Calculated properties

Zr2TeSe (space group Pmc21) | mBEEF | heat of formation: -1.10 eV/atom
Co3Ni3Cu10 (space group Cmmm) | GGA-PBEsol | heat of formation: 0.13 eV/atom
Yb9Si13Ge2 (space group P1, No. 1), close pair | r2SCAN-L | near-Fermi-level density of states (DOS, window half-width ≈ 0.4 eV): 0.359 states/eV per atom
MoGeSi (space group P4/mmm, No. 123) | GGA-PBEsol | lowest zone-center optical phonon frequency (negative if imaginary): 157.7 cm^-1